{"formula": "amorphous SiO2 surface carrying 4.1 × 10¹⁴ OH/cm²", "case": "band of the rock of CH2 bonded to C and N (mixed with the rock of CH3 bonded to C; 2 modes per cell) at the reacting site after the step O-H* + SiMe3(NEt2) → O-SiMe2(NEt2)* + CH4, cell area 1.5 nm²", "xc": "GGA-PBEsol", "remark": "not checked against measurements; one small patch, and a learned potential made the glass; the product may have lower forms; rough, from few k-points", "total in-plane IR intensity per cell (both components added) [km/mol]": 23}
{"formula": "NH2/NH-terminated β-Si3N4(0001) (6.0 NH2 nm⁻², 6.0 NH nm⁻²)", "case": "band of the wag of NH2 bonded to Hf and Si (the 3rd highest in wavenumber of 3 such; one mode per cell) at the reacting site before the step N-H* + N-HfCl3* → (N)2HfCl2* + HCl (earlier: HfCl4 binds at N-H and loses Cl as HCl), cell area 1.5 nm²", "xc": "r2SCAN+rVV10", "remark": "not checked against measurements; less sure, as it couples to atoms that were held", "IR band intensity per simulation cell (electric field along the surface normal) [km/mol]": 13}
{"formula": "half a monolayer of O in threefold-hollow sites on Mo(110), 2×1", "case": "band of the up-and-down vibration of H bonded to three Mo (mixed with the in-plane vibration of H bonded to three Mo; one mode per cell) at the reacting site after the step H2S → SH* + H* (H2S dissociates at a bond to H), cell area 1.1 nm²", "xc": "r2SCAN+rVV10", "remark": "not checked against measurements; the product may have lower forms", "IR band intensity per simulation cell (electric field along the surface normal) [km/mol]": 0.8}
{"formula": "otherwise H-terminated Si(111)", "case": "band of the Si-H stretch of SiH bonded to three Si (2 modes per cell) beside the reacting site before the step B2H6(g) → BH3* + BH3(g) (at two neighbouring top atoms (bare Si and bare Si)), cell area 1.2 nm²", "xc": "GGA-PBEsol", "remark": "not checked against measurements", "IR band intensity per simulation cell (electric field along the surface normal) [km/mol]": 20}
{"formula": "hydroxylated (-111) surface of monoclinic HfO2 with 2.3 terminal OH/nm² and 2.3 bridging OH/nm²", "case": "band of the Mo-O stretch of O bonded to two Hf and Mo (mixed with the symmetric Hf-O stretch of O bonded to two Hf and Mo; one mode per cell) at the reacting site before the step O-MoF5* + H2O → O-MoF4(OH)* + HF (earlier: MoF6 binds at O-H and loses F as HF), cell area 1.3 nm²", "xc": "GGA-PBEsol", "remark": "not checked against measurements; other bonds also changed, which the equation doesn't show; rough, from few k-points", "total in-plane IR intensity per cell (both components added) [km/mol]": 55}
{"formula": "amorphous InGaZnO4 surface carrying 6.9 × 10¹⁴ OH/cm²", "case": "band of the O-H stretch of OH bonded to Ga (one mode per cell) at the reacting site before the step O-H* + O-SiMe2(NMe2)* → (O)2SiMe2* + HNMe2 (earlier: SiMe2(NMe2)2 binds at O-H and loses NMe2 as HNMe2), cell area 1.2 nm²", "xc": "rev-vdW-DF2", "remark": "not checked against measurements; one small patch, and a learned potential made the glass", "IR band intensity per simulation cell (electric field along the surface normal) [km/mol]": 1.4}
{"formula": "amorphous Al2O3 surface carrying 7.2 × 10¹⁴ OH/cm²", "case": "band of the O-H stretch of hydrogen-bonded OH bonded to two Al (the lower in wavenumber of 2 such; one mode per cell), cell area 1.1 nm²", "xc": "r2SCAN+rVV10", "remark": "not checked against measurements; one small patch, and a learned potential made the glass", "IR band intensity per simulation cell (electric field along the surface normal) [km/mol]": 51}